r2SCAN run on YCu3Ga4 in P4/mmm finished: ε_2 at 0.5 eV excluding the intraband (Drude) term = 70, ε_2 at 0.75 eV excluding the intraband (Drude) term = 44, ε_2 at 1 eV excluding the intraband (Drude) term = 27, ε_2 at 1.25 eV excluding the intraband (Drude) term = 18, ε_2 at 1.5 eV excluding the intraband (Drude) term = 20, ε_2 at 2 eV excluding the intraband (Drude) term = 16
r2SCAN run on HfPdPtCu in I4̄m2, no. 119 finished: ε_2 at 3 eV excluding the intraband (Drude) term = 18, ε_2 at 5 eV excluding the intraband (Drude) term = 10
r2SCAN run on Ca₃PtZn₃ in C2/m, no. 12 finished: ε_2 at 0.5 eV excluding the intraband (Drude) term = 96, ε_2 at 0.75 eV excluding the intraband (Drude) term = 42, ε_2 at 1 eV excluding the intraband (Drude) term = 30, ε_2 at 1.25 eV excluding the intraband (Drude) term = 21, ε_2 at 1.5 eV excluding the intraband (Drude) term = 16, ε_2 at 2 eV excluding the intraband (Drude) term = 10
r2SCAN run on Ag8Ga2Sn in Imm2 finished: ε_2 at 3 eV excluding the intraband (Drude) term = 8.2, ε_2 at 5 eV excluding the intraband (Drude) term = 4.0
r2SCAN run on La4CuGe8 in Pmm2 finished: ε_2 at 0.5 eV excluding the intraband (Drude) term = 51, ε_2 at 0.75 eV excluding the intraband (Drude) term = 27, ε_2 at 1 eV excluding the intraband (Drude) term = 28, ε_2 at 1.25 eV excluding the intraband (Drude) term = 24, ε_2 at 1.5 eV excluding the intraband (Drude) term = 22, ε_2 at 2 eV excluding the intraband (Drude) term = 16
r2SCAN run on PtCu₂Au₈ in C2/m, no. 12 finished: ε_2 at 0.5 eV excluding the intraband (Drude) term = 46, ε_2 at 0.75 eV excluding the intraband (Drude) term = 15, ε_2 at 1 eV excluding the intraband (Drude) term = 8.1, ε_2 at 1.25 eV excluding the intraband (Drude) term = 7.7, ε_2 at 1.5 eV excluding the intraband (Drude) term = 9.1, ε_2 at 2 eV excluding the intraband (Drude) term = 11
r2SCAN run on YMgAgAl in F4̄3m, no. 216 finished: ε_2 at 3 eV excluding the intraband (Drude) term = 20, ε_2 at 5 eV excluding the intraband (Drude) term = 5.7
r2SCAN run on Ca2Au3Sb in Pmm2 finished: ε_2 at 3 eV excluding the intraband (Drude) term = 11, ε_2 at 5 eV excluding the intraband (Drude) term = 5.9
r2SCAN+rVV10 run on MgBi₂ in Cmcm, no. 63 finished: ε_2 at 3 eV excluding the intraband (Drude) term = 14, ε_2 at 5 eV excluding the intraband (Drude) term = 5.2
r2SCAN run on ZrIrZn₂ in Pmmn, no. 59 finished: ε_2 at 0.5 eV excluding the intraband (Drude) term = 15, ε_2 at 0.75 eV excluding the intraband (Drude) term = 12, ε_2 at 1 eV excluding the intraband (Drude) term = 11, ε_2 at 1.25 eV excluding the intraband (Drude) term = 13, ε_2 at 1.5 eV excluding the intraband (Drude) term = 22, ε_2 at 2 eV excluding the intraband (Drude) term = 24
r2SCAN run on Mg₂Au₃Ga in P3̄m1, no. 164 finished: ε_2 at 3 eV excluding the intraband (Drude) term = 5.5, ε_2 at 5 eV excluding the intraband (Drude) term = 3.3
r2SCAN run on HfTiSbAs in P3̄m1, no. 164 finished: ε_2 at 0.5 eV excluding the intraband (Drude) term = 53, ε_2 at 0.75 eV excluding the intraband (Drude) term = 41, ε_2 at 1 eV excluding the intraband (Drude) term = 34, ε_2 at 1.25 eV excluding the intraband (Drude) term = 26, ε_2 at 1.5 eV excluding the intraband (Drude) term = 20, ε_2 at 2 eV excluding the intraband (Drude) term = 19
r2SCAN+rVV10 run on Y8As3Te4Se in R-3m finished: ε_2 at 0.5 eV excluding the intraband (Drude) term = 38, ε_2 at 0.75 eV excluding the intraband (Drude) term = 9.0, ε_2 at 1 eV excluding the intraband (Drude) term = 3.4, ε_2 at 1.25 eV excluding the intraband (Drude) term = 5.7, ε_2 at 1.5 eV excluding the intraband (Drude) term = 9.8, ε_2 at 2 eV excluding the intraband (Drude) term = 4.1
r2SCAN run on Cu₃Ga₇ in Im3̄m, no. 229 finished: ε_2 at 3 eV excluding the intraband (Drude) term = 12, ε_2 at 5 eV excluding the intraband (Drude) term = 4.9
r2SCAN run on Ta₂ZnC in P6₃/mmc, no. 194 finished: ε_2 at 0.5 eV excluding the intraband (Drude) term = 45, ε_2 at 0.75 eV excluding the intraband (Drude) term = 47, ε_2 at 1 eV excluding the intraband (Drude) term = 36, ε_2 at 1.25 eV excluding the intraband (Drude) term = 30, ε_2 at 1.5 eV excluding the intraband (Drude) term = 26, ε_2 at 2 eV excluding the intraband (Drude) term = 22
r2SCAN run on Er5Ni3Al3Ge4 in Pmmn finished: ε_2 at 3 eV excluding the intraband (Drude) term = 16, ε_2 at 5 eV excluding the intraband (Drude) term = 10
r2SCAN run on Pt₂AgIn₂ in P4/mbm, no. 127 finished: ε_2 at 3 eV excluding the intraband (Drude) term = 9.3, ε_2 at 5 eV excluding the intraband (Drude) term = 6.3
r2SCAN run on LaPdPtIn in P-6m2 finished: ε_2 at 0.5 eV excluding the intraband (Drude) term = 87, ε_2 at 0.75 eV excluding the intraband (Drude) term = 45, ε_2 at 1 eV excluding the intraband (Drude) term = 32, ε_2 at 1.25 eV excluding the intraband (Drude) term = 19, ε_2 at 1.5 eV excluding the intraband (Drude) term = 13, ε_2 at 2 eV excluding the intraband (Drude) term = 7.7
r2SCAN run on NiAs in P6̄m2, no. 187 finished: ε_2 at 0.5 eV excluding the intraband (Drude) term = 139, ε_2 at 0.75 eV excluding the intraband (Drude) term = 68, ε_2 at 1 eV excluding the intraband (Drude) term = 35, ε_2 at 1.25 eV excluding the intraband (Drude) term = 25, ε_2 at 1.5 eV excluding the intraband (Drude) term = 17, ε_2 at 2 eV excluding the intraband (Drude) term = 13
r2SCAN run on BaPd₂GeAs in I4/mmm, no. 139 finished: ε_2 at 3 eV excluding the intraband (Drude) term = 6.9, ε_2 at 5 eV excluding the intraband (Drude) term = 6.8
r2SCAN run on ZrCuSi in I4/mmm finished: ε_2 at 0.5 eV excluding the intraband (Drude) term = 33, ε_2 at 0.75 eV excluding the intraband (Drude) term = 21, ε_2 at 1 eV excluding the intraband (Drude) term = 15, ε_2 at 1.25 eV excluding the intraband (Drude) term = 11, ε_2 at 1.5 eV excluding the intraband (Drude) term = 15, ε_2 at 2 eV excluding the intraband (Drude) term = 18
r2SCAN run on Y₃Mg₃RhAl₂ in P6̄2m, no. 189 finished: ε_2 at 3 eV excluding the intraband (Drude) term = 8.8, ε_2 at 5 eV excluding the intraband (Drude) term = 6.2
r2SCAN run on LaMnAgGe₂ in I4̄m2, no. 119 finished: ε_2 at 0.5 eV excluding the intraband (Drude) term = 12, ε_2 at 0.75 eV excluding the intraband (Drude) term = 30, ε_2 at 1 eV excluding the intraband (Drude) term = 32, ε_2 at 1.25 eV excluding the intraband (Drude) term = 20, ε_2 at 1.5 eV excluding the intraband (Drude) term = 17, ε_2 at 2 eV excluding the intraband (Drude) term = 17
r2SCAN run on La₂RhB₁₀ in Pbam, no. 55 finished: ε_2 at 0.5 eV excluding the intraband (Drude) term = 17, ε_2 at 0.75 eV excluding the intraband (Drude) term = 14, ε_2 at 1 eV excluding the intraband (Drude) term = 12, ε_2 at 1.25 eV excluding the intraband (Drude) term = 12, ε_2 at 1.5 eV excluding the intraband (Drude) term = 14, ε_2 at 2 eV excluding the intraband (Drude) term = 13
r2SCAN run on BaLaCu₂As₂ in P3̄m1, no. 164 finished: ε_2 at 0.5 eV excluding the intraband (Drude) term = 13, ε_2 at 0.75 eV excluding the intraband (Drude) term = 4.3, ε_2 at 1 eV excluding the intraband (Drude) term = 1.4, ε_2 at 1.25 eV excluding the intraband (Drude) term = 1.6, ε_2 at 1.5 eV excluding the intraband (Drude) term = 6.7, ε_2 at 2 eV excluding the intraband (Drude) term = 19
r2SCAN run on Ti₂VNi₁₂Al in P6̄m2, no. 187 finished: ε_2 at 3 eV excluding the intraband (Drude) term = 22, ε_2 at 5 eV excluding the intraband (Drude) term = 8.3
r2SCAN run on Zr₆In₂ON in I4/mmm, no. 139 finished: ε_2 at 3 eV excluding the intraband (Drude) term = 15, ε_2 at 5 eV excluding the intraband (Drude) term = 6.9
r2SCAN run on Sc₄Cu₃In in R3̄m, no. 166 finished: ε_2 at 3 eV excluding the intraband (Drude) term = 9.5, ε_2 at 5 eV excluding the intraband (Drude) term = 10
r2SCAN+rVV10 run on wurtzite-stannite Ag₂HgSnSe₄ finished: ε_2 at 3 eV excluding the intraband (Drude) term = 7.7, ε_2 at 5 eV excluding the intraband (Drude) term = 6.5
r2SCAN run on ThCr2Si2-type SrCo₂Si₂ finished: ε_2 at 0.5 eV excluding the intraband (Drude) term = 19, ε_2 at 0.75 eV excluding the intraband (Drude) term = 21, ε_2 at 1 eV excluding the intraband (Drude) term = 23, ε_2 at 1.25 eV excluding the intraband (Drude) term = 25, ε_2 at 1.5 eV excluding the intraband (Drude) term = 17, ε_2 at 2 eV excluding the intraband (Drude) term = 13
r2SCAN run on In₆Ga₂Sn in C2/m, no. 12 finished: ε_2 at 3 eV excluding the intraband (Drude) term = 5.4, ε_2 at 5 eV excluding the intraband (Drude) term = 1.2
r2SCAN run on Sr2NiIrAl4 in Amm2 finished: ε_2 at 3 eV excluding the intraband (Drude) term = 8.3, ε_2 at 5 eV excluding the intraband (Drude) term = 5.4